First-principles data

compound  space group  theory  result  measured
half-Heusler LiAlSn  F-43m  DFT-HSE06  calculated band gap 0.5 eV  -
BeFeCrO4  Pnma  DFT-r2SCAN  volume 9 Å³/atom  -
Li3In  C2/m  DFT-PBE  calculated band gap 0.0 eV  -
zinc thioaluminate  I-4  r2SCANh  formation energy -1.2 eV/atom  -
kotulskite (palladium monotelluride)  P6_3/mmc  DFT-r2SCAN  density 8.94 g/cm³; energy above competing phases 23 meV/atom; cohesive energy 3.54 eV/atom; states at Fermi level 0.53 per eV per atom  density 9.18 g/cm³ (kotulskite, nickeline type), cohesive energy 626 kJ/mol, or 3.24 eV per atom (heats of formation)
AgNiFeF6  P4_2/mmc  r2SCAN+U  formation energy -2.2 eV/atom  -
TlMnZrF7  Cmcm  DFT-PBE  net magnetic moment 0.0 μB/atom  -
GdRu6As4  P-6m2  DFT-r2SCAN  calculated band gap 0.0 eV  -